vacant As site near the interface of Al₂O₃ with As-terminated GaAs(001), 9.4 Å into the GaAs from interface 1, the upper As-terminated (001) face of GaAs against Al2O3, at a site bonded to 4 Ga; HSE06 (remark: one site in one model; a metastable level; the defect moves or rebonds away from this site; not converged with the cell's size; this method missed its lab check); Fermi level above the amorphous Al₂O₃ VBM at which charge states -2 and -3 have equal formation energy 4.61 eV; trap level (-2/-3) below EC of a-Al₂O₃ 0.83 eV